DFT results

At the DFT-r2SCAN level, AgSbSeS in P4/mmm shows a calculated energy gap of 0.00 eV.
At the DFT-HSE06 level, CuAl5Se8 in #5 shows a calculated energy gap of 2.27 eV.
According to DFT-HSE06, KSrPO4 in Pnma has a calculated energy gap of 7.10 eV.
At the DFT-r2SCAN level, Ca2TiPd3As4 in #115 shows a calculated energy gap of 0.00 eV.